Mg2Zn3Te5 (space group I-4m2), +1.5% uniaxial strain along [110]
functional: r2SCAN meta-GGA
mean lateral strain ε_lat: -0.548 %

MgGa2GeO6 (space group R3)
functional: r2SCAN meta-GGA
remark: without LO-TO splitting
top zone-centre optical mode: 703 cm-1